We ran HSE06 on Ta5W4Al (P4/mmm, No. 123) and found that its incompressibility is 236 GPa.
We ran PET-OMat-S (machine-learned potential) on Hf2CoNiSi2Ge2 (P1, No. 1) (P1 ordered phase, 50% dissimilar pairs) and found that its incompressibility is 140 GPa.
We ran MACE-MPA-0 (machine-learned potential) on Mg3Pt2In2 (R-3m, No. 166) and found that its incompressibility is 75 GPa.
When Rb2CuAuC4 (P4/mmm, No. 123) is calculated with PET-MAD-S 1.6+D3(BJ) (machine-learned potential), the incompressibility is 36 GPa.
When Ni4Pd3In3 (P2/m, No. 10) (at the lattice parameters of Ni4Cu3In3) is calculated with PBEsol, the incompressibility is 183 GPa.
When TaMoCo5Pt (P1, No. 1) is calculated with PET-OMat-S (machine-learned potential), the incompressibility is 233 GPa.
When HfZr5O6 (P-62m, No. 189) is calculated with HSE06, the incompressibility is 217 GPa.
When FeBi2F8 (C2/m, No. 12) is calculated with PBEsol, the incompressibility is 74 GPa.
When Cu3S2Se (R3m, No. 160) is calculated with PBEsol, the incompressibility is 90 GPa.
When MnFePtNi5 (Amm2, No. 38) (at the lattice parameters of MnFeCoNi5) is calculated with PBEsol, the incompressibility is 298 GPa.
When Li2InAsI6 (R-3, No. 148) is calculated with PBEsol, the incompressibility is 13 GPa.
When Ti2WMoC4 (C2/m, No. 12) is calculated with PET-OMat-S (machine-learned potential), the incompressibility is 294 GPa.